{"formula": "the gas-phase reaction TaO(OiPr)3 → TaO(OiPr)2 + OiPr", "xc": "ωB97M(2)//PBE0-D3(BJ)", "remark": "not checked against measurements", "bond dissociation enthalpy at 298 K [kJ mol⁻¹]": 494.8}
{"formula": "the gas-phase reaction SiMeF3 → SiF3 + Me", "xc": "ωB97M(2)//PBE0-D3(BJ)", "bond dissociation enthalpy at 298 K [kJ mol⁻¹]": 431.2}
{"formula": "gas-phase reaction CBr → C + Br", "xc": "r2SCAN-D4//PBE0-D3(BJ)", "bond dissociation enthalpy at 298 K [kJ mol⁻¹]": 349.1}
{"formula": "the gas-phase reaction Ga(guan)3 → Ga(guan)2 + guan", "case": "guan: N,N'-diisopropyl-2-dimethylamidoguanidinato", "xc": "ωB97M-V//PBE0-D3(BJ)", "remark": "not checked against measurements", "bond dissociation enthalpy at 298 K [kJ mol⁻¹]": 344.7, "free energy change ΔG for the reaction at 298 K, 1 bar [kJ mol⁻¹]": 268, "free energy change ΔG for the reaction at 500 K, 1 bar [kJ mol⁻¹]": 216, "free energy change ΔG for the reaction at 700 K, 1 bar [kJ mol⁻¹]": 166}
{"formula": "gas-phase reaction TiEt(OMe)3 → TiEt(OMe)2 + OMe", "xc": "r2SCAN-D4//PBE0-D3(BJ)", "remark": "not checked against measurements", "bond dissociation enthalpy at 298 K [kJ mol⁻¹]": 429.3}
{"formula": "gas-phase reaction WF5(NiPr2) → WF5 + NiPr2", "xc": "PBE0-D3(BJ)", "remark": "not checked against measurements", "bond dissociation enthalpy at 298 K [kJ mol⁻¹]": 284.1, "entropy of reaction, ΔS_rxn (T = 298 K, P = 1 bar) [J/(mol K)]": 222}
{"formula": "gas-phase reaction GaBr3(NH3) → GaBr3 + NH3", "xc": "r2SCAN-D4//PBE0-D3(BJ)", "remark": "this method missed its lab check", "bond dissociation enthalpy at 298 K [kJ mol⁻¹]": 120.0}
{"formula": "gas-phase reaction InCl(NMe2)2 → In(NMe2)2 + Cl", "xc": "CCSD(T)//PBE0-D3(BJ)", "remark": "not checked against measurements; a structure keeps a stray imaginary mode; the program warned about an electronic state", "bond dissociation enthalpy at 298 K [kJ mol⁻¹]": 386.2}
{"formula": "the gas-phase reaction SnMe2(NMe2)2 → SnMe(NMe2)2 + Me", "xc": "CCSD(T)//PBE0-D3(BJ)", "bond dissociation enthalpy at 298 K [kJ mol⁻¹]": 274.2}
{"formula": "the gas-phase reaction SnMe3(OH) → SnMe3 + OH", "xc": "CCSD(T)//PBE0-D3(BJ)", "remark": "not checked against measurements", "bond dissociation enthalpy at 298 K [kJ mol⁻¹]": 402.1}
{"formula": "gas-phase reaction TaCl4(OEt) → TaCl4 + OEt", "xc": "ωB97M(2)//PBE0-D3(BJ)", "remark": "not checked against measurements", "bond dissociation enthalpy at 298 K [kJ mol⁻¹]": 400.5}
{"formula": "gas-phase reaction Ti(SiH3)(OMe)3 → Ti(OMe)3 + SiH3", "xc": "CCSD(T)//PBE0-D3(BJ)", "remark": "not checked against measurements", "bond dissociation enthalpy at 298 K [kJ mol⁻¹]": 208.8}
{"formula": "gas-phase reaction CoCp(CO)(thf) → CoCp(CO) + THF", "case": "thf: tetrahydrofuran", "xc": "r2SCAN-D4//PBE0-D3(BJ)", "remark": "this method missed its lab check; a ground state's spin is unsure", "bond dissociation enthalpy at 298 K [kJ mol⁻¹]": 42.1}
{"formula": "the gas-phase reaction InBr3(PMe3) → InBr3 + PMe3", "xc": "ωB97M-V//PBE0-D3(BJ)", "remark": "this method missed its lab check", "bond dissociation enthalpy at 298 K [kJ mol⁻¹]": 134.0, "free energy change ΔG for the reaction at 298 K, 1 bar [kJ mol⁻¹]": 88, "free energy change ΔG for the reaction at 500 K, 1 bar [kJ mol⁻¹]": 54, "free energy change ΔG for the reaction at 700 K, 1 bar [kJ mol⁻¹]": 20}
{"formula": "the gas-phase reaction AlCl2(OEt) → AlCl2 + OEt", "xc": "ωB97M-V//PBE0-D3(BJ)", "remark": "not checked against measurements", "bond dissociation enthalpy at 298 K [kJ mol⁻¹]": 470.7, "free energy change ΔG for the reaction at 298 K, 1 bar [kJ mol⁻¹]": 419, "free energy change ΔG for the reaction at 500 K, 1 bar [kJ mol⁻¹]": 381, "free energy change ΔG for the reaction at 700 K, 1 bar [kJ mol⁻¹]": 343}
{"formula": "gas-phase reaction GeCl(OiPr)3 → GeCl(OiPr)2 + OiPr", "xc": "ωB97M-V//PBE0-D3(BJ)", "remark": "not checked against measurements", "bond dissociation enthalpy at 298 K [kJ mol⁻¹]": 377.1, "free energy change ΔG for the reaction at 298 K, 1 bar [kJ mol⁻¹]": 314, "free energy change ΔG for the reaction at 500 K, 1 bar [kJ mol⁻¹]": 269, "free energy change ΔG for the reaction at 700 K, 1 bar [kJ mol⁻¹]": 224}